Relaxed structures from a DFT study of interstitial Be at the threading screw (c-type) dislocation in AlN (P63mc)

They can include metastable forms and reference structures, such as a clean host or a free molecule. Learned potentials proposed many of the starting structures, and made any amorphous part.

The defect in the dipole's cell (Al336BeN336, charge +1, net moment 1 μB), relaxed in r2SCAN:
673
Lattice="17.0646 -18.8737 2.4891 20.2065 18.8737 -2.4891 0 0 9.9566" pbc="T T T"
N 26.652 11.682 -1.412
N 17.385 11.677 -1.316
N 15.854 14.339 -1.281
N 20.472 11.69 -1.194
N 23.564 11.693 -1.229
N 18.93 14.399 -1.071
Al 14.231 9.898 -1.023
N 22.024 14.401 -1.031
Al 26.674 9.882 -0.871
Al 15.798 7.228 -0.828
Al 25.108 7.198 -0.753
Al 17.356 9.882 -0.761
Al 15.807 12.54 -0.806
N 20.468 17.103 -0.764
Al 18.898 7.19 -0.652
Al 23.564 9.889 -0.688
Al 25.129 12.579 -0.667
Al 17.338 4.508 -0.567
Al 22.004 7.189 -0.628
Al 20.459 9.883 -0.65
Al 18.915 12.575 -0.605
Al 22.022 12.581 -0.561
Al 20.442 4.498 -0.481
Al 23.554 4.495 -0.54
Al 17.367 15.255 -0.467
Al 20.476 15.27 -0.361
N 34.334 1.789 -0.195
N 4.913 4.512 -0.103
Al 1.808 0.885 0.112
Al 4.906 0.888 0.1
N 7.98 4.629 0.095
Al 14.104 -0.92 0.189
Al 26.492 -0.937 0.213
Al 35.958 0.873 0.178
N 31.051 1.733 0.224
N 9.335 2.089 0.176
Al 7.947 0.935 0.253
N 32.816 4.48 0.257
Al 32.774 0.855 0.356
N 9.598 7.226 0.395
Al 15.759 -3.58 0.485
Al 25.057 -3.601 0.477
Al 6.458 3.605 0.483
N 11.159 9.92 0.535
N 11.068 -4.506 0.601
N 11.158 4.521 0.582
N 29.783 -4.485 0.674
Al 29.61 -1.529 0.695
Al 11.063 1.51 0.672
N 29.704 4.51 0.693
Al 12.663 -3.528 0.822
Al 7.981 6.364 0.803
N 12.709 7.224 0.754
Al 26.59 -6.347 0.869
Al 28.05 -3.806 0.894
Al 9.449 3.787 0.881
N 28.186 7.194 0.883
N 14.26 9.921 0.88
N 12.87 1.974 1.03
Al 31.289 3.549 0.961
N 26.637 9.878 1.029
N 7.987 -4.485 1.061
N 26.592 4.521 1.11
N 14.277 4.566 1.089
N 15.814 7.222 1.073
N 25.073 7.199 1.144
N 17.367 9.9 1.137
N 15.826 12.6 1.088
Al 11.134 -6.287 1.182
N 31.417 -1.913 1.199
N 9.572 -1.73 1.229
N 28.116 1.851 1.206
Al 11.117 6.32 1.161
N 18.899 7.184 1.248
N 23.544 9.898 1.212
N 25.101 12.597 1.235
Al 9.576 -8.991 1.325
Al 29.743 -6.283 1.272
N 17.337 4.48 1.333
Al 29.778 6.297 1.293
N 21.99 7.186 1.273
Al 12.673 9.015 1.313
N 20.456 9.892 1.25
N 18.923 12.599 1.293
N 22.01 12.6 1.338
N 4.915 -4.475 1.357
N 20.432 4.476 1.42
N 23.527 4.482 1.361
N 17.394 15.3 1.425
Al 9.573 -3.612 1.514
N 6.441 -1.772 1.536
N 25.051 1.787 1.528
Al 28.224 8.986 1.471
Al 14.227 11.706 1.48
N 20.477 15.299 1.536
Al 8.024 -6.298 1.556
N 15.759 1.754 1.568
Al 12.7 3.693 1.552
Al 28.176 3.687 1.57
Al 26.647 6.322 1.636
Al 14.232 6.355 1.569
Al 15.786 9.015 1.621
Al 31.348 -3.656 1.678
N 3.365 -1.769 1.686
N 34.412 -1.761 1.69
N 18.866 1.772 1.652
N 21.968 1.775 1.651
Al 25.105 8.99 1.719
Al 26.661 11.653 1.671
Al 29.593 0.995 1.782
Al 17.329 6.301 1.806
Al 18.898 8.986 1.801
Al 22.005 8.987 1.834
Al 17.357 11.68 1.761
Al 15.812 14.367 1.776
Al 6.482 -3.606 1.924
Al 15.763 3.612 1.904
Al 25.087 3.616 1.935
Al 20.44 6.292 1.903
Al 23.546 6.297 1.85
Al 20.463 11.678 1.883
Al 23.567 11.683 1.85
N 17.284 -0.928 1.975
N 20.392 -0.922 1.955
N 23.462 -0.926 1.966
N 1.8 0.925 2.013
N 4.906 0.935 2.006
Al 18.924 14.365 2.008
Al 22.027 14.373 2.047
Al 3.376 -3.6 2.091
N 14.081 -0.974 2.109
N 26.413 -0.912 2.052
N 7.952 0.949 2.118
N 35.947 0.924 2.072
Al 18.872 3.603 2.06
Al 21.981 3.603 2.069
N 18.858 -3.613 2.242
Al 7.893 -0.878 2.228
Al 10.674 -0.701 2.209
N 29.256 -0.728 2.234
Al 26.55 0.91 2.182
Al 14.127 0.951 2.178
N 18.862 -14.38 2.347
N 21.969 -3.613 2.251
Al 4.909 -0.907 2.348
Al 17.302 0.912 2.321
Al 20.412 0.911 2.344
Al 23.51 0.913 2.316
N 32.75 0.938 2.263
Al 20.491 17.062 2.309
N 20.421 -6.298 2.424
N 15.744 -3.619 2.38
N 25.08 -3.616 2.386
Al 32.796 -0.979 2.352
Al 1.82 -0.91 2.4
Al 35.98 -0.917 2.418
N 10.98 1.016 2.44
N 6.475 3.63 2.389
N 15.732 -14.391 2.455
N 17.307 -11.697 2.525
N 20.422 -11.679 2.487
N 18.867 -8.994 2.517
N 21.976 -8.976 2.544
N 17.311 -6.304 2.484
N 23.538 -6.301 2.513
N 23.521 -11.636 2.601
N 15.76 -9.011 2.636
Al 18.844 -1.782 2.646
N 14.192 -11.693 2.71
N 25.099 -8.981 2.724
N 14.205 -6.343 2.689
N 12.634 -3.682 2.727
Al 15.727 -1.768 2.716
Al 21.931 -1.782 2.65
Al 3.36 1.785 2.689
N 9.553 3.712 2.74
N 8.027 6.343 2.703
N 26.645 -6.304 2.772
N 28.166 -3.663 2.751
Al 24.96 -1.78 2.751
Al 27.903 -1.825 2.814
Al 6.441 1.794 2.78
Al 34.404 1.752 2.847
Al 17.318 -15.299 2.901
Al 20.424 -15.292 2.867
N 12.643 -8.999 2.893
Al 20.412 -4.481 2.893
N 31.276 3.643 2.854
Al 18.875 -12.599 3.042
N 11.08 -11.685 3.013
Al 17.317 -4.482 2.955
Al 23.512 -4.484 2.967
Al 9.493 1.867 3.045
Al 4.91 4.493 2.972
Al 14.207 -15.311 3.091
Al 21.971 -12.581 3.081
Al 17.329 -9.904 3.148
Al 20.423 -9.886 3.105
Al 18.873 -7.187 3.062
Al 21.968 -7.175 3.083
N 11.087 -6.306 3.083
N 11.159 6.298 3.061
Al 15.771 -12.605 3.154
Al 23.513 -9.86 3.215
N 9.538 -8.993 3.224
Al 15.785 -7.211 3.192
N 29.789 -6.23 3.174
Al 14.237 -4.541 3.171
Al 26.591 -4.5 3.25
Al 7.978 4.538 3.226
N 29.74 6.295 3.195
N 12.71 8.997 3.213
Al 14.228 -9.9 3.335
Al 25.066 -7.184 3.261
Al 12.721 -1.959 3.314
Al 32.89 4.516 3.298
Al 12.667 -12.595 3.407
N 9.43 -3.721 3.383
Al 31.417 1.913 3.432
N 12.666 3.536 3.449
N 28.102 3.717 3.448
N 28.195 8.986 3.371
N 14.264 11.706 3.377
Al 26.635 -9.857 3.465
Al 12.68 -7.206 3.48
N 7.964 -6.329 3.457
N 14.246 6.287 3.464
N 26.613 6.327 3.536
Al 9.566 7.213 3.465
N 15.807 8.992 3.52
Al 11.126 -9.896 3.633
Al 28.192 -7.159 3.571
N 31.377 -3.504 3.582
N 25.087 8.994 3.619
Al 11.125 9.916 3.613
N 26.644 11.669 3.572
Al 11.103 -4.516 3.667
N 29.627 1.235 3.733
Al 11.074 4.514 3.68
N 17.344 6.276 3.705
N 18.911 8.976 3.7
N 22.004 8.982 3.735
N 17.383 11.678 3.656
N 15.867 14.375 3.662
Al 9.572 -7.209 3.842
Al 29.73 -4.438 3.761
N 6.44 -3.572 3.834
N 10.966 -1.361 3.802
Be 29.445 -0.486 3.837
N 15.78 3.569 3.795
N 25.071 3.584 3.844
Al 29.761 4.517 3.776
N 20.444 6.274 3.803
N 23.535 6.279 3.752
Al 12.661 7.208 3.843
N 20.472 11.687 3.784
N 23.561 11.697 3.751
N 18.942 14.387 3.909
N 22.032 14.4 3.948
N 3.356 -3.571 3.99
N 26.546 0.888 4.04
N 18.879 3.576 3.959
N 21.977 3.575 3.968
Al 28.217 7.203 3.955
Al 14.225 9.903 3.956
N 7.913 -0.859 4.075
N 14.116 0.87 4.092
Al 14.193 4.497 4.142
Al 15.773 7.2 4.149
Al 26.666 9.877 4.112
Al 7.978 -4.593 4.178
Al 9.293 -2.051 4.206
N 4.896 -0.872 4.247
N 17.299 0.879 4.214
N 20.416 0.882 4.243
N 23.511 0.881 4.218
Al 12.446 1.771 4.246
Al 27.966 2.02 4.185
Al 26.611 4.583 4.221
Al 25.09 7.216 4.229
Al 17.347 9.878 4.214
Al 15.81 12.559 4.152
N 20.506 17.1 4.211
N 1.821 -0.876 4.297
N 32.936 -0.861 4.269
N 36.012 -0.874 4.31
Al 18.885 7.186 4.324
Al 20.454 9.881 4.329
Al 23.558 9.895 4.291
Al 25.129 12.582 4.312
Al 4.918 -4.502 4.436
Al 17.307 4.498 4.409
Al 23.533 4.504 4.441
Al 21.993 7.192 4.352
Al 18.917 12.567 4.375
Al 22.021 12.581 4.418
N 18.88 -1.811 4.544
Al 20.427 4.497 4.497
Al 17.388 15.245 4.51
N 15.796 -1.825 4.611
N 21.989 -1.808 4.551
Al 31.396 -1.816 4.579
N 3.386 1.813 4.59
Al 15.698 1.807 4.588
Al 25.062 1.816 4.644
Al 20.487 15.268 4.614
Al 6.447 -1.804 4.674
N 25.117 -1.794 4.651
Al 34.469 -1.824 4.73
N 28.322 -1.643 4.684
N 6.523 1.817 4.681
Al 18.852 1.809 4.722
Al 21.967 1.809 4.731
N 34.453 1.816 4.744
N 17.31 -15.267 4.8
N 20.427 -15.259 4.767
N 20.435 -4.499 4.794
Al 3.372 -1.808 4.771
N 18.875 -12.581 4.942
N 17.324 -4.511 4.855
N 23.564 -4.492 4.87
N 9.703 1.869 4.903
N 4.939 4.504 4.875
N 14.187 -15.277 4.984
N 21.988 -12.563 4.982
N 17.325 -9.904 5.048
N 20.434 -9.882 5.006
N 18.88 -7.198 4.963
N 21.995 -7.181 4.984
Al 17.337 -0.88 5.048
Al 20.427 -0.881 5.035
N 15.757 -12.588 5.053
N 23.547 -9.859 5.115
N 15.784 -7.236 5.09
N 14.263 -4.621 5.067
N 26.713 -4.45 5.14
N 12.912 -2.079 5.147
Al 23.531 -0.872 5.062
Al 26.7 -0.855 5.098
Al 1.836 0.885 5.091
Al 4.946 0.886 5.089
N 8.058 4.528 5.116
Al 17.319 -17.095 5.21
N 14.207 -9.893 5.234
N 25.12 -7.173 5.158
Al 14.3 -0.924 5.217
Al 8.136 0.93 5.183
Al 36.017 0.878 5.151
N 32.896 4.578 5.198
N 12.647 -12.564 5.299
Al 18.88 -3.579 5.321
Al 21.983 -3.578 5.326
N 31.539 2.018 5.254
Al 18.876 -14.395 5.424
N 26.674 -9.864 5.363
N 12.65 -7.214 5.382
Al 15.786 -3.596 5.445
Al 32.978 0.898 5.369
N 9.611 7.211 5.363
Al 15.773 -14.403 5.532
N 11.093 -9.897 5.533
N 28.245 -7.165 5.467
Al 20.429 -6.276 5.503
Al 25.09 -3.563 5.474
Al 6.483 3.588 5.478
N 11.158 9.903 5.513
Al 17.331 -11.702 5.603
Al 20.426 -11.685 5.565
Al 18.88 -8.988 5.594
Al 21.975 -8.97 5.625
Al 17.335 -6.289 5.558
Al 23.534 -6.27 5.597
N 11.09 -4.509 5.566
N 11.178 4.516 5.574
Al 23.515 -11.657 5.688
Al 15.793 -9.009 5.716
N 9.542 -7.206 5.742
N 29.823 -4.428 5.657
Al 11.187 -1.494 5.651
Al 29.833 1.441 5.721
N 29.752 4.486 5.681
N 12.705 7.207 5.74
Al 14.234 -11.686 5.784
Al 25.084 -8.967 5.801
Al 14.267 -6.352 5.783
Al 26.649 -6.256 5.836
Al 28.216 -3.434 5.808
Al 9.582 3.541 5.801
Al 8.02 6.306 5.774
Al 12.799 -3.774 5.855
N 28.192 7.198 5.856
N 14.262 9.897 5.855
Al 12.681 -9 5.972
N 9.381 -1.961 6.017
N 28.043 1.932 6.013
Al 31.442 3.719 5.999
N 14.264 4.495 6.025
N 15.808 7.197 6.045
N 26.649 9.897 6.012
Al 11.128 -11.682 6.098
Al 11.133 -6.305 6.148
N 7.975 -4.552 6.082
N 26.611 4.541 6.123
N 25.081 7.207 6.128
N 17.375 9.873 6.112
N 15.859 12.535 6.05
Al 29.736 -6.242 6.247
N 12.678 1.744 6.191
Al 11.114 6.298 6.151
N 18.903 7.177 6.225
N 20.461 9.888 6.229
N 23.549 9.903 6.191
N 25.113 12.607 6.211
Al 9.578 -8.994 6.302
N 4.916 -4.47 6.335
N 17.34 4.481 6.311
N 23.541 4.469 6.341
Al 29.781 6.299 6.263
N 21.997 7.182 6.253
Al 12.674 9 6.29
N 18.93 12.589 6.275
N 22.018 12.602 6.317
N 20.442 4.472 6.398
Al 28.232 8.994 6.449
Al 14.24 11.679 6.445
N 17.399 15.284 6.415
Al 9.552 -3.678 6.54
N 31.489 -1.784 6.457
N 25.117 1.738 6.549
N 15.809 1.781 6.492
Al 12.677 3.626 6.48
Al 14.227 6.308 6.523
N 20.486 15.299 6.513
Al 8.018 -6.34 6.56
N 34.525 -1.791 6.631
N 6.493 -1.742 6.57
N 18.888 1.773 6.623
N 21.995 1.767 6.633
Al 28.186 3.662 6.569
Al 26.656 6.335 6.628
Al 15.787 8.993 6.594
Al 26.685 11.686 6.649
Al 31.36 -3.66 6.655
N 3.389 -1.766 6.671
Al 25.114 9.002 6.7
Al 17.375 11.645 6.74
Al 17.332 6.298 6.784
Al 23.555 6.292 6.828
Al 18.906 8.975 6.779
Al 22.012 8.986 6.813
Al 23.578 11.689 6.828
Al 15.869 14.261 6.776
Al 6.489 -3.601 6.904
N 20.438 -0.923 6.934
Al 15.771 3.615 6.882
Al 25.109 3.597 6.913
Al 20.446 6.288 6.882
Al 20.473 11.675 6.862
N 26.795 -1.01 7.043
N 17.337 -0.928 6.953
N 23.56 -0.932 6.954
N 1.828 0.925 6.992
N 4.951 0.936 6.985
Al 18.881 3.603 7.035
Al 21.993 3.597 7.048
Al 18.938 14.36 6.987
Al 22.039 14.375 7.025
N 17.337 -17.063 7.109
Al 3.384 -3.598 7.074
N 14.297 -0.936 7.081
Al 26.731 0.913 7.147
N 35.989 0.922 7.058
N 8.159 0.984 7.103
N 18.878 -3.613 7.221
N 21.992 -3.615 7.225
Al 8.126 -0.94 7.175
Al 11.567 0.728 7.174
Al 14.354 0.892 7.189
N 32.921 0.908 7.244
N 18.882 -14.377 7.325
Al 4.95 -0.904 7.332
Al 30.34 -0.7 7.321
Al 17.342 0.914 7.294
Al 20.436 0.91 7.323
Al 23.55 0.907 7.303
Al 20.501 17.06 7.295
N 15.767 -14.373 7.432
N 20.431 -6.299 7.403
N 15.769 -3.621 7.351
N 25.111 -3.626 7.365
N 11.274 -0.989 7.41
Al 1.847 -0.908 7.381
Al 33.078 -0.924 7.359
Al 36.044 -0.919 7.402
N 6.497 3.626 7.373
N 17.321 -11.69 7.503
N 20.434 -11.682 7.466
N 18.875 -8.994 7.495
N 21.986 -8.984 7.524
N 17.322 -6.305 7.46
N 23.547 -6.299 7.495
N 29.889 0.989 7.509
N 23.546 -11.668 7.584
N 15.77 -9 7.616
Al 18.881 -1.782 7.627
Al 21.984 -1.785 7.624
N 14.217 -11.661 7.684
N 25.104 -8.99 7.697
N 14.222 -6.329 7.683
N 26.663 -6.322 7.723
N 12.694 -3.696 7.714
N 28.238 -3.654 7.722
Al 15.804 -1.784 7.737
Al 25.114 -1.779 7.683
Al 3.386 1.786 7.665
Al 6.513 1.776 7.715
N 9.61 3.693 7.707
N 8.038 6.349 7.666
Al 20.442 -15.292 7.844
Al 17.339 -15.295 7.879
N 12.647 -8.989 7.872
Al 17.333 -4.486 7.93
Al 20.428 -4.48 7.871
Al 34.451 1.773 7.856
N 31.33 3.631 7.887
Al 14.244 -15.287 8.048
Al 18.885 -12.597 8.021
N 11.092 -11.674 8
Al 18.881 -7.188 8.041
N 11.092 -6.28 8.049
Al 23.53 -4.479 7.951
Al 12.753 -1.849 8.012
Al 4.921 4.484 7.954
Al 15.785 -12.592 8.13
Al 21.984 -12.59 8.062
Al 17.336 -9.899 8.128
Al 20.43 -9.889 8.083
Al 21.976 -7.18 8.061
N 11.162 6.315 8.052
Al 23.526 -9.879 8.19
N 9.543 -8.976 8.203
Al 15.797 -7.204 8.179
Al 25.077 -7.191 8.226
N 29.785 -6.279 8.15
Al 14.268 -4.524 8.198
Al 26.626 -4.52 8.173
Al 31.339 1.806 8.216
Al 8.006 4.549 8.155
N 29.739 6.274 8.161
N 12.713 9.001 8.19
Al 14.238 -9.881 8.315
Al 28.147 -1.944 8.317
Al 9.521 1.971 8.297
Al 32.916 4.5 8.322
N 28.199 8.977 8.349
N 14.271 11.691 8.349
Al 12.706 -12.547 8.39
Al 26.635 -9.875 8.44
N 9.584 -3.518 8.438
N 12.818 3.734 8.35
N 14.287 6.34 8.424
Al 9.567 7.212 8.449
Al 12.684 -7.194 8.454
N 8.004 -6.271 8.454
N 31.466 -3.75 8.51
N 28.189 3.547 8.47
N 26.642 6.284 8.523
N 15.82 9.006 8.495
Al 11.128 -9.884 8.614
Al 28.187 -7.18 8.552
Al 11.145 4.526 8.639
N 25.098 8.984 8.597
Al 11.123 9.9 8.592
Al 11.176 -4.497 8.664
Al 29.773 -4.506 8.736
N 17.358 6.284 8.687
N 23.547 6.271 8.727
N 18.918 8.977 8.68
N 22.009 8.981 8.713
Al 9.589 -7.19 8.833
N 6.471 -3.558 8.794
N 11.278 1.38 8.774
N 15.811 3.582 8.792
N 25.091 3.56 8.807
Al 29.791 4.499 8.758
N 20.454 6.274 8.781
Al 12.679 7.219 8.81
N 29.916 -1.405 8.854
N 18.899 3.576 8.935
N 21.993 3.572 8.947
Al 28.227 7.192 8.941
N 3.374 -3.57 8.972
N 14.332 0.872 9.037
Al 8.06 -4.483 9.135
N 8.135 -0.858 9.089
N 26.69 0.831 9.065
Al 14.275 4.603 9.141
Al 9.81 -1.757 9.244
N 4.95 -0.871 9.224
N 32.984 -0.896 9.209
N 17.354 0.879 9.194
N 20.438 0.88 9.221
N 23.542 0.872 9.196
Al 12.954 2.064 9.174
Al 26.655 4.511 9.181
Al 31.596 -2.077 9.33
N 1.834 -0.878 9.279
N 36.014 -0.884 9.3
Al 28.249 1.832 9.265
Al 4.947 -4.491 9.411
N 18.846 -1.811 9.526
N 21.948 -1.818 9.519
Al 6.555 -1.797 9.589
N 15.713 -1.81 9.639
N 25.017 -1.84 9.568
N 3.353 1.813 9.564
N 6.444 1.833 9.611
Al 15.805 1.813 9.628
Al 25.121 1.803 9.589
N 20.44 -15.26 9.744
Al 3.403 -1.805 9.742
Al 18.887 1.811 9.708
Al 21.991 1.808 9.707
N 17.323 -15.265 9.78
N 17.296 -4.503 9.833
N 20.414 -4.501 9.772
Al 34.484 -1.833 9.754
N 18.876 -12.579 9.921
N 18.865 -7.195 9.942
N 23.524 -4.511 9.85
N 12.531 -1.857 9.87
N 14.207 -15.272 9.954
N 15.76 -12.583 10.031
N 21.989 -12.572 9.962
N 17.317 -9.894 10.028
N 20.428 -9.884 9.984
N 21.977 -7.19 9.961
Al 17.294 -0.879 10.037
Al 20.4 -0.884 10.011
Al 23.482 -0.888 10.02
N 23.535 -9.875 10.088
N 15.757 -7.206 10.076
N 25.081 -7.225 10.128
N 26.588 -4.628 10.07
N 14.182 -4.52 10.089
N 27.889 -2.105 10.14
Al 17.342 -17.092 10.192
N 14.202 -9.89 10.215
N 12.655 -12.578 10.291
N 26.668 -9.872 10.343
Al 18.86 -3.579 10.299
Al 21.96 -3.581 10.305
Al 18.885 -14.394 10.403
N 12.634 -7.205 10.352
Al 15.782 -14.397 10.507
Al 20.427 -11.688 10.543
N 11.091 -9.898 10.512
N 28.227 -7.187 10.459
Al 17.322 -6.282 10.541
Al 20.417 -6.278 10.481
Al 17.33 -11.696 10.581
Al 18.875 -8.986 10.573
Al 21.968 -8.976 10.6
Al 23.516 -6.287 10.568
Al 23.517 -11.667 10.658
Al 15.782 -8.993 10.695
N 9.545 -7.198 10.729
Al 14.236 -11.685 10.769
Al 25.066 -8.995 10.778
Al 14.225 -6.297 10.754
Al 12.676 -8.991 10.95
Al 11.126 -11.688 11.071
N 17.294 -17.069 12.093
